Calculated properties

When the gas-phase ion-pair formation e⁻ + GeCl3(StBu) → GeCl3⁻ + StBu⁺ (rearranged) + e⁻ is calculated with r²SCAN-D4//ωB97X-D3(BJ) (remark: not checked against measurements), the thermochemical threshold energy at 0 K is 5.45 eV.